Simulation summary

With RPBE//r²SCAN+rVV10, we obtain for a slab of GaN(0001) passivated with OH on ¾ of its uppermost Ga atoms and H<sub>2</sub>O on the remaining ¼, at an added HCl coverage of 3.8 per nm² (1.05 nm² slab cell) (remark: a rebuilt layer, which a real surface needn't reach; the polar slab has an unscreened field; the starting surface has a lower form) a shift of the vacuum level from the unmodified surface (against the potential deep in the slab) of 0.33 eV.